Simulation summary

NaSr2SbO4 in Pmn21 | r2SCAN | D<sub>calc</sub>: 4.85 g/cc | ΔE vs. competing phases: 75 meV per atom | atomisation energy per atom: 4.65 eV atom⁻¹
Na2La2Th5 in P-3m1 | r2SCAN+rVV10 | D<sub>calc</sub>: 8.27 g/cc | ΔE vs. competing phases: 22 meV per atom | atomisation energy per atom: 4.70 eV atom⁻¹ | electronic DOS g(E<sub>F</sub>): 1.06 per eV per atom